Compound; Case; Theory; Remark; Ir 4f7/2 BE (vs. E_F, one-point calibration to experiment) [eV]; XPS chemical shift of Ir 4f7/2 from the substrate component [eV]
(2×2) phase of fcc-site O on Ir(111) at 1/4 ML coverage; "surface Ir atom (bonded to 9 Ir, and to C of the adsorbate; 1.1 Å below the adsorbate-free surface's top heavy atom) beside the adsorbed product of the step Ru(EtCp)2 → C14H17Ru* + H* (Ru(EtCp)2 dissociates at a C-H bond of an ethyl's CH3), areal coverage of 0.98 per square nanometer"; PBEsol ΔSCF on r2SCAN+rVV10 geometries; "its lab check passed, but had no case like this; the product may have lower forms"; 60.39; -0.41